Calculated properties

compound, space group, system, theory, energy of cleavage [J/m^2]
monoclinic AgInI4, #10, "nanosheet, 3-layer stack", PBE+D3(BJ), 0.25
Nb2S5, Pmmn, "sheet, 2 layers", r²SCAN+rVV10, 0.25